Simulation summary

| compound | space group | functional | shear modulus G [GPa] | modulus of elasticity [GPa] |
|---|---|---|---|---|
| ZrNbRh$_6$ | P6$_3$/mmc | r²SCAN | 129 | 330 |